SCAN+rVV10 predicts that cubic scandium dodecaboride has a DOS near E_F (about ±0.4 eV) of 0.077 states/eV per atom. SOGGA predicts that Ba2Cu2BiAs [P-6m2] (ordering with P-6m2 symmetry, 0% of pairs unlike) has a DOS near E_F (about ±0.4 eV) of 0.294 states/eV per atom. DFT-r2SCAN gives Cu2STe [R3m] a DOS near E_F (about ±0.4 eV) of 0.722 states/eV per atom. optB88-vdW predicts that BaLuFe4O7 [I-4] has a DOS near E_F (about ±0.4 eV) of 0.524 states/eV per atom, a spin polarisation in the vicinity of the Fermi level of -91.69 % and a maximum spin magnetic moment on a single atom of 3.655 μ_B. DFT-HSE06 predicts that Au2AgPd7Sn2 [Cm] has a DOS near E_F (about ±0.4 eV) of 0.297 states/eV per atom. DFT-HSE06 predicts that CrRu2Ni9 [P4/mmm] has a DOS near E_F (about ±0.4 eV) of 0.190 states/eV per atom, a spin polarisation in the vicinity of the Fermi level of 31.31 % and a maximum spin magnetic moment on a single atom of 3.367 μ_B. OFR2 predicts that VS2 [R-3m] has a DOS near E_F (about ±0.4 eV) of 0.611 states/eV per atom. TPSS gives Zr3PtPdNiAl3 [P-62c] a DOS near E_F (about ±0.4 eV) of 0.500 states/eV per atom. DFT-r2SCAN predicts that W5VN6 [P3m1] has a DOS near E_F (about ±0.4 eV) of 0.674 states/eV per atom. DFT-HSE06 predicts that Sr2YO3 [P-3m1] (ordering with P-3m1 symmetry, 33% of pairs unlike) has a DOS near E_F (about ±0.4 eV) of 0.206 states/eV per atom. DFT-PBEsol predicts that MnFe6Ge6 [P6/mmm] (-1% axial strain in the [11-20] direction) has a DOS near E_F (about ±0.4 eV) of 0.874 states/eV per atom, a spin polarisation in the vicinity of the Fermi level of -49.60 %, a maximum spin magnetic moment on a single atom of 3.571 μ_B, an E(ε) − E(0) of 0.915 meV per atom and a σ_uniaxial (tensile > 0) of -2.293 GPa. HSE12 predicts that FeCo3Pd [P-1] (ordering with P-1 symmetry, 75% of pairs unlike) has a DOS near E_F (about ±0.4 eV) of 0.255 states/eV per atom, a spin polarisation in the vicinity of the Fermi level of -25.50 % and a maximum spin magnetic moment on a single atom of 3.337 μ_B. DFT-r2SCAN gives FeSb2O6 [P-31m] (ordering with P-31m symmetry, 67% of pairs unlike) a DOS near E_F (about ±0.4 eV) of 0.310 states/eV per atom, a spin polarisation in the vicinity of the Fermi level of -95.14 % and a maximum spin magnetic moment on a single atom of 3.745 μ_B. r2SCAN+SOC gives La6Bi3PS2 [C2/m] a DOS near E_F (about ±0.4 eV) of 0.398 states/eV per atom. DFT-r2SCAN gives BaLa5Te8 [I-4] a DOS near E_F (about ±0.4 eV) of 0.746 states/eV per atom, a Hill shear modulus of 24.29 GPa, a Hill-averaged Young's modulus of 62.32 GPa, an elastic stiffness c11 of 89.19 GPa, an elastic stiffness c12 of 27.47 GPa and an elastic stiffness c13 of 26.10 GPa. WC gives RhCoAl2 [Pm-3m] a DOS near E_F (about ±0.4 eV) of 0.376 states/eV per atom, a spin polarisation in the vicinity of the Fermi level of 7.97 % and a maximum spin magnetic moment on a single atom of 0.340 μ_B. r2SCAN+D3(BJ) predicts that Ca4ZnCu5In2 [Amm2] (in the Ca4ZnCu5Al2 lattice) has a DOS near E_F (about ±0.4 eV) of 0.416 states/eV per atom. HSE12s gives HfNbCrN3 [C2] a DOS near E_F (about ±0.4 eV) of 0.274 states/eV per atom, a spin polarisation in the vicinity of the Fermi level of 8.38 % and a maximum spin magnetic moment on a single atom of 2.957 μ_B. DFT-r2SCAN gives CrAu2 [I4/mmm] a DOS near E_F (about ±0.4 eV) of 0.421 states/eV per atom and a maximum spin magnetic moment on a single atom of 3.720 μ_B. r2SCAN+rVV10 predicts that PbGe14Si [P3m1] (at p = 3 GPa) has a DOS near E_F (about ±0.4 eV) of 0.106 states/eV per atom. mBEEF gives LiZrPdTl [P-43m] a DOS near E_F (about ±0.4 eV) of 0.306 states/eV per atom. DFT-HSE06 predicts that Cu4In3Sn3Sb2 [R3m] (in the Au4In3Sn3Sb2 lattice) has a DOS near E_F (about ±0.4 eV) of 0.400 states/eV per atom. BEEF-vdW predicts that Ta10Nb3 [P-1] has a DOS near E_F (about ±0.4 eV) of 1.352 states/eV per atom. DFT-PBEsol gives Co2PtSiGe [Amm2] (at 2 GPa) a DOS near E_F (about ±0.4 eV) of 0.798 states/eV per atom and a maximum spin magnetic moment on a single atom of 0.884 μ_B. DFT-HSE06 predicts that NpSi2 [C2/c] has a DOS near E_F (about ±0.4 eV) of 0.496 states/eV per atom and a maximum spin magnetic moment on a single atom of 3.536 μ_B. DFT-r2SCAN predicts that YSiGe [P-6m2] (ordering with P-6m2 symmetry, 100% of pairs unlike) has a DOS near E_F (about ±0.4 eV) of 0.508 states/eV per atom and a total-energy difference E − E(ordered P6/mmm) of 6.389 meV per atom. DFT-PBEsol predicts that PtCo3Ga4 [R3] (spins alternating (0001) planes) has a DOS near E_F (about ±0.4 eV) of 0.859 states/eV per atom, a maximum spin magnetic moment on a single atom of 0.000 μ_B and a total energy with respect to the ferromagnetically initialised solution of 1.18 meV per Co atom. DFT (LDA) predicts that Co2Ag2CuRh [C2/m] has a DOS near E_F (about ±0.4 eV) of 1.018 states/eV per atom, a spin polarisation in the vicinity of the Fermi level of -57.70 % and a maximum spin magnetic moment on a single atom of 1.734 μ_B. BLYP predicts that Ca2Ag [Pnma] has a DOS near E_F (about ±0.4 eV) of 0.833 states/eV per atom. DFT-r2SCAN predicts that IrAl2BiO8 [Cmmm] has a DOS near E_F (about ±0.4 eV) of 0.125 states/eV per atom, a spin polarisation in the vicinity of the Fermi level of 0.14 % and a maximum spin magnetic moment on a single atom of 1.067 μ_B. DFT-r2SCAN gives platinum(II,IV) oxide (Pt3O4) [Pm-3n] (-1.5% axial strain in the [001] direction) (remark: doubtful) a DOS near E_F (about ±0.4 eV) of 0.615 states/eV per atom. rev-vdW-DF2 predicts that HfSbTe4 [P2/m] has a DOS near E_F (about ±0.4 eV) of 0.495 states/eV per atom and a total energy minus that of the C2/m configuration in which 67% of pairs are unlike of 5.967 meV per atom.